Computed values

formula, space group, system, functional, remark, E_f [eV per atom]
H4SnN2F2, C2/m, "sheet, 1 layer", r²SCAN, doubtful: it includes the strain energy of another functional's geometry, -1.1